First-principles data

| Formula | Symmetry | System | Theory | Remark | Transverse speed of sound in a polycrystal [km/s] | Elastic Debye temperature [K] | experiment |
|---|---|---|---|---|---|---|---|
| V5MnCo4 | P4/mmm | - | PBEsol | - | 3.223 | 476.1 | - |
| Sc2RuAu | Pm-3m | - | PET-OMAD-S (machine-learned potential) | - | 2.278 | 294.5 | - |
| GaAl4Sb2As3 | I-4m2 | - | r2SCAN | - | 3.062 | 344.9 | - |
| Ba2AlSiP | P2_1/m | - | r2SCAN | - | 2.047 | 212.7 | - |
| Ga2GeTe | Aem2 | - | MACE-MPA-0 (machine-learned potential) | - | 1.917 | 211.6 | - |
| MnNi5 | P-62m | - | r2SCAN | - | 3.005 | 450.6 | - |
| In3Ga3P5As | P3m1 | - | PBEsol | - | 2.870 | 333.7 | - |
| CaNiSi2 | P6_3/mmc | - | HISS | - | 3.652 | 468.0 | - |
| UAsTe | P4/nmm | - | r2SCAN | - | 2.055 | 228.8 | - |
| AgAu3O4 | P1 | - | SevenNet-0 (machine-learned potential) | - | 1.114 | 146.3 | - |
| CoPdZrSi2 | C2 | - | PET-OMat-S (machine-learned potential) | - | 3.141 | 426.3 | - |
| CuInS2 | Aem2 | - | MACE-MPA-0 (machine-learned potential) | - | 2.134 | 254.9 | CuInS2 (I-42d): Debye temperature = 273 K (T -> 0 K) |
| MgMoF6 | P-31c | - | PBEsol | - | 2.632 | 365.9 | - |
| Pd2Ge | P4/nmm | - | PBEsol | - | 1.950 | 265.3 | - |
| Sr3Fe2O4Br2 | I4/mmm | - | r2SCAN | - | 2.487 | 314.1 | - |
| InGa2Al3P6 | R3 | - | r2SCAN | - | 3.809 | 455.5 | - |
| Mg2Cd3SSe4 | Imm2 | - | PBEsol | - | 1.838 | 206.4 | - |
| NiCrSb2 | P6_3/mmc | - | HSE06 | not the ground state | 1.786 | 218.7 | - |
| B19 WIr | Pmma | - | optB88-vdW | - | 2.986 | 399.0 | - |
| Ru3Pt | Imm2 | on the lattice of Ru3Ni | r2SCAN | - | 3.514 | 499.9 | - |
| Co2PdSe4 | P1 | P1 order | MACE-MPA-0 (machine-learned potential) | - | 1.912 | 244.8 | - |
| Sr2CoPt3Si4 | P-4m2 | - | r2SCAN | - | 2.422 | 308.3 | - |
| Mn3Fe2Pd | P3m1 | - | r2SCAN | not the ground state | 2.294 | 316.1 | - |
| ScBiS3 | P-1 | P-1 order with 75% unlike pairs | PET-OMat-S (machine-learned potential) | - | 2.052 | 231.5 | - |
| AgGaSO | Pc | P1 order with 50% unlike pairs | SevenNet-0 (machine-learned potential) | - | 1.855 | 238.4 | - |
| HgBe3S3Se | Pmm2 | - | r2SCAN | - | 3.012 | 383.7 | - |
| AuSn | Pm-3m | - | PBEsol | - | 0.679 | 83.43 | - |
| Fe3Cu | Cmcm | - | PET-OMat-S (machine-learned potential) | - | 1.990 | 295.5 | - |
| Mn2Fe4SiGe | P4/mmm | - | PBEsol | - | 3.005 | 456.1 | - |
| CuAgZnBr4 | P1 | P1 order with 67% unlike pairs | PET-OMAD-S (machine-learned potential) | - | 1.152 | 129.5 | - |
| PtSbSe | Pmn2_1 | - | LDA | - | 1.833 | 219.7 | - |
| NaGaCl3Br | P1 | - | PBEsol | - | 1.047 | 112.5 | - |